Computed values

compound & symmetry & system & theory & remark & result \\
\hline
YUO4 & P4/mmm & +2.4% biaxial strain in the (001) plane & rVV10+U & doubtful & electronic DOS in a window of about ±0.2 eV centered on the Fermi energy 0.131 states/eV per atom; DOS spin polarization near EF 99.97 % \\
rhombohedral perovskite LaCuO3 & - & - & LDA & - & electronic DOS in a window of about ±0.2 eV centered on the Fermi energy 0.276 states/eV per atom \\
NbCo2Pb & Fm-3m & - & PBEsol & - & electronic DOS in a window of about ±0.2 eV centered on the Fermi energy 1.274 states/eV per atom; average band velocity magnitude at EF 1.514 10⁵ m/s; DOS spin polarization near EF -64.56 %; maximum spin magnetic moment on a single atom 0.781 Bohr magnetons \\
Zr5Te4 & I4/m & -1.5% biaxial strain in the (001) plane & PBEsol & - & electronic DOS in a window of about ±0.2 eV centered on the Fermi energy 0.572 states/eV per atom; energy difference ΔE with respect to the unstrained lattice 5.184 meV/atom; direction-averaged in-plane stress σip (positive for tension) -2.124 GPa \\
ZrCuSiP & P4/nmm & - & LDA & - & electronic DOS in a window of about ±0.2 eV centered on the Fermi energy 0.177 states/eV per atom \\
BaSrAu3 & Amm2 & at 2 GPa & SOGGA & - & electronic DOS in a window of about ±0.2 eV centered on the Fermi energy 0.461 states/eV per atom \\
La3Li2Sn2 & Immm & +2.4% biaxial strain in the (001) plane, other dimensions held & AM05 & - & electronic DOS in a window of about ±0.2 eV centered on the Fermi energy 1.005 states/eV per atom \\
MgZrPd2 & P6_3/mmc & - & vdW-DF-cx & - & electronic DOS in a window of about ±0.2 eV centered on the Fermi energy 0.644 states/eV per atom \\
Nb5Pd & Cmmm & - & rSCAN & - & electronic DOS in a window of about ±0.2 eV centered on the Fermi energy 0.814 states/eV per atom \\
La6Al2NO & Fm-3m & -3% biaxial strain in the (110) plane & revTPSS & doubtful & electronic DOS in a window of about ±0.2 eV centered on the Fermi energy 0.449 states/eV per atom \\
ordered YAs0.25Sb0.75 & Cmmm & - & LDA & - & electronic DOS in a window of about ±0.2 eV centered on the Fermi energy 0.142 states/eV per atom \\
titanium nitride & P6_3/mmc & at 1.5 GPa & r2SCAN & - & electronic DOS in a window of about ±0.2 eV centered on the Fermi energy 0.406 states/eV per atom \\
Pt3Ag2Cu2 & C2/m & - & HSE12s & - & electronic DOS in a window of about ±0.2 eV centered on the Fermi energy 0.407 states/eV per atom \\
rutile-type ruthenium dioxide & - & - & optB88-vdW & - & electronic DOS in a window of about ±0.2 eV centered on the Fermi energy 0.595 states/eV per atom \\
TiMoCN & R3m & at 3 GPa & TPSS & - & electronic DOS in a window of about ±0.2 eV centered on the Fermi energy 0.386 states/eV per atom; average band velocity magnitude at EF 5.328 10⁵ m/s \\
BaAu2Ge & P6_3/mmc & on the lattice of BaNi2Ge & r2SCAN & - & electronic DOS in a window of about ±0.2 eV centered on the Fermi energy 0.380 states/eV per atom \\
Nb2Fe7 & C2/m & on the lattice of Hf2Fe7 & r2SCAN & - & electronic DOS in a window of about ±0.2 eV centered on the Fermi energy 0.854 states/eV per atom; DOS spin polarization near EF -29.00 %; maximum spin magnetic moment on a single atom 2.576 Bohr magnetons \\
IrCuO4 & Cmmm & - & LDA & - & electronic DOS in a window of about ±0.2 eV centered on the Fermi energy 0.831 states/eV per atom; maximum spin magnetic moment on a single atom 0.000 Bohr magnetons \\
TiTaPt2AlCu3 & Pmm2 & -2% biaxial strain in the (001) plane & OFR2 & - & electronic DOS in a window of about ±0.2 eV centered on the Fermi energy 0.621 states/eV per atom \\
dihafnium sulfide & P6_3/mmc & - & BLYP & doubtful & electronic DOS in a window of about ±0.2 eV centered on the Fermi energy 0.462 states/eV per atom \\
UNiP2 & P4/nmm & +0.5% biaxial strain in the (001) plane & PBEsol & - & electronic DOS in a window of about ±0.2 eV centered on the Fermi energy 1.270 states/eV per atom; DOS spin polarization near EF 64.13 %; maximum spin magnetic moment on a single atom 1.040 Bohr magnetons; energy difference ΔE with respect to the unstrained lattice 0.469 meV/atom; direction-averaged in-plane stress σip (positive for tension) 1.031 GPa \\
VNi7 & Fm-3m & +1% biaxial strain in the (001) plane & SCAN+rVV10 & doubtful & electronic DOS in a window of about ±0.2 eV centered on the Fermi energy 0.888 states/eV per atom; DOS spin polarization near EF -78.70 %; maximum spin magnetic moment on a single atom 0.965 Bohr magnetons \\
CuAl6 & C2/m & at 5 GPa & SCAN+rVV10 & - & electronic DOS in a window of about ±0.2 eV centered on the Fermi energy 0.314 states/eV per atom \\
MnCo2In & Fm-3m & on the lattice of MnCo2Al & PBEsol+SOC & - & electronic DOS in a window of about ±0.2 eV centered on the Fermi energy 0.582 states/eV per atom; maximum spin magnetic moment on a single atom 2.650 Bohr magnetons; largest single-atom μ_orb (magnitude) 0.019 Bohr magnetons \\